CuBeO2 (P42/mmc), bands: r2scan, kelvin: 600; r2SCAN+DMFT on the frontier bands at 600 K, paramagnetic; computed electronic gap of the paramagnetic phase from dynamical mean-field theory applied to the frontier bands 3.8 eV; long-lived local moment along one axis from paramagnetic DMFT on the frontier bands 1 μ_B